Simulation summary

According to PET-OMAD-S (machine-learned potential), Ga5N2As3 (Imm2) (remark: without LO-TO splitting) has a maximum zone-center phonon frequency (no LO-TO splitting) of 536 cm-1. According to DFT-r2SCAN, Zn3BeS4 (I-42m, tetragonal) (remark: without LO-TO splitting) has a maximum zone-center phonon frequency (no LO-TO splitting) of 515 cm-1. At the MACE-MPA-0 (machine-learned potential) level, InScY2N4 (P4/mmm, tetragonal) (+3% biaxial strain in (001), no Poisson relaxation) (remark: without LO-TO splitting) shows a maximum zone-center phonon frequency (no LO-TO splitting) of 460 cm-1. At the DFT-PBEsol level, lead(II) chloride (P2_1/m, monoclinic) (+1.5% biaxial strain in (100), no Poisson relaxation) (remark: without LO-TO splitting) shows a maximum zone-center phonon frequency (no LO-TO splitting) of 186 cm-1. According to PET-OMat-S (machine-learned potential), ZnAg2Pt2 (I4/mmm, tetragonal) (remark: without LO-TO splitting) has a maximum zone-center phonon frequency (no LO-TO splitting) of 207 cm-1. At the PET-OMAD-S (machine-learned potential) level, Cu3AsS4 (P-43m, cubic) (remark: without LO-TO splitting) shows a maximum zone-center phonon frequency (no LO-TO splitting) of 317 cm-1. At the DFT-HSE06 level, Pb3Mg2 (R-3m, rhombohedral) (remark: without LO-TO splitting) shows a maximum zone-center phonon frequency (no LO-TO splitting) of 215 cm-1. At the vdW-DF-C09 level, PtSBr2 (P21/m) (+2% biaxial strain in the (100) plane) (remark: without LO-TO splitting) shows a maximum zone-center phonon frequency (no LO-TO splitting) of 366 cm-1.